PBEsol run on Sr2NiPt5Ga8 (I4/mmm, No. 139), closely spaced dopants finished: interaction energy of the pair (negative for attraction) = 0.192 eV
HSE06+D3 run on GaTeSiAs (P3m1, No. 156), atomically thin sheet, 1 ML (remark: doubtful) finished: calculated smallest direct gap = 1.963 eV